When a Si atom (bonded to H and N, and to 3 Ru of the surface) of intact adsorbed SiH3(NMe2) on Ru(0001) surface with a monolayer of hydrogen adsorbed at fcc hollow sites (surface coverage 0.99 nm⁻²) is calculated with r²SCAN ΔSCF on r²SCAN+rVV10 geometries (remark: its lab check passed, but had no case like this), the Si 2p3/2 binding energy (referenced to the Fermi level, calibrated to one measured line) is 100.47 eV. We ran r²SCAN ΔSCF on r²SCAN+rVV10 geometries on a surface Si atom (bonded to 3 C, and to C of the adsorbate; 0.1 Å below the adsorbate-free surface's top heavy atom; Si-C 1.80 to 1.94 Å, Si-adsorbate C 1.88 Å) beside intact adsorbed aniline on clean 4H-SiC(11$\bar{2}$0) surface (surface coverage 0.93 nm⁻²) and found that its Si 2p3/2 core ionization energy (relative to the vacuum level of the surface with no adsorbate, calibrated using one experimental peak) is 104.74 eV, its Si 2p3/2 CLS relative to the substrate component is -0.79 eV, its initial-state Si 2p3/2 chemical shift referenced to the substrate signal is -0.98 eV and its ΔBE_final(Si 2p3/2) vs. substrate peak is 0.19 eV. We ran PBEsol ΔSCF on r²SCAN+rVV10 geometries on a Si atom (in a molecule with no bond to the surface; bonded to 4 I) of intact adsorbed SiI4 on amorphous SiO$_2$ with 4.1 OH groups/nm² (surface coverage 0.69 nm⁻²) (remark: its lab check passed, but had no case like this; one small patch, and a learned potential made the glass; the surface is metastable, as it has a lower form) and found that its Si 2p3/2 core ionization energy (relative to the vacuum level of the surface with no adsorbate, calibrated using one experimental peak) is 107.96 eV and its Si 2p3/2 CLS relative to the substrate component is -0.62 eV. We ran RPBE ΔSCF on r²SCAN+rVV10 geometries on a surface Si atom (bonded to 4 Co and 2 Si, and to Ti of the adsorbate; 1.4 Å below the adsorbate-free surface's top heavy atom) beside reacted TiI4 (split into I3Ti (on Co and Si) and I (on Co and Si)) on (111)-oriented CoSi$_2$ with a bare surface ending in the atomic planes Si, Co, Si (surface coverage 0.91 nm⁻²) (remark: its lab check passed, but had no case like this; other products may be lower) and found that its Si 2p3/2 binding energy (referenced to the Fermi level, calibrated to one measured line) is 99.74 eV and its Si 2p3/2 CLS relative to the substrate component is 0.25 eV. We ran r²SCAN ΔSCF on r²SCAN+rVV10 geometries on a surface Si atom (bonded to O and 2 Si, and to Cl of the adsorbate; 1.5 Å below the adsorbate-free surface's top heavy atom) beside reacted SnCl4 (split into Cl3Sn (on Si) and Cl (on Si)) on Si(100)-(2×1) with every dimer capped by one OH and one H, the OH groups aligned on one side of the row (surface coverage 0.85 nm⁻²) (remark: its lab check passed, but had no case like this; the surface is metastable, as it has a lower form; other products may be lower) and found that its Si 2p3/2 core ionization energy (relative to the vacuum level of the surface with no adsorbate, calibrated using one experimental peak) is 105.36 eV, its Si 2p3/2 CLS relative to the substrate component is 1.79 eV, its initial-state Si 2p3/2 chemical shift referenced to the substrate signal is 1.17 eV and its ΔBE_final(Si 2p3/2) vs. substrate peak is 0.62 eV. When a Si atom (bonded to 3 H and N) of intact adsorbed trisilylamine on hydroxyl-covered wurtzite-type ZnO(0001) bearing 5.6 bridge-bonded OH groups per square nanometer (surface coverage 0.92 nm⁻²) is calculated with HSE06 ΔSCF on r²SCAN+rVV10 geometries (remark: its lab check passed, but had no case like this; the slab has an unscreened polarization field; the slab's own field lowers the top's lines by roughly 0.2 eV against the substrate's; at best metastable, as a reacted form is lower; a bond of the surface opens), the Si 2p3/2 core ionization energy (relative to the vacuum level of the surface with no adsorbate, calibrated using one experimental peak) is 104.27 eV. When a Si atom (bonded to C and 3 Cl, and to O of the surface) of intact adsorbed Si(nPr)Cl3 on hydroxyl-covered anatase TiO$_2$(001) with a terminal OH density of 4.7 × 10¹⁴ cm⁻² (surface coverage 0.78 nm⁻²) is calculated with HSE06 ΔSCF on r²SCAN+rVV10 geometries (remark: its lab check passed, but had no case like this; the real surface's full reconstruction is left out), the Si 2p3/2 core ionization energy (relative to the vacuum level of the surface with no adsorbate, calibrated using one experimental peak) is 108.03 eV. When a Si atom (in Cl3Si; bonded to 3 Cl, and to Hf of the surface) of the adsorbed product of the step SiCl3* → SiCl2* + Cl* (earlier: Si2Cl6 dissociates at its bond to SiCl3; SiCl3 = trichlorosilyl) on bare ($\bar{1}$11) surface of monoclinic HfO$_2$ (surface coverage 0.76 nm⁻²) is calculated with PBEsol ΔSCF on r²SCAN+rVV10 geometries (remark: its lab check passed, but had no case like this; the product may have lower forms), the Si 2p3/2 core ionization energy (relative to the vacuum level of the surface with no adsorbate, calibrated using one experimental peak) is 106.77 eV.